MgRhSb(110) surface (F-43m) by r2SCAN -> electron work function 4.17 eV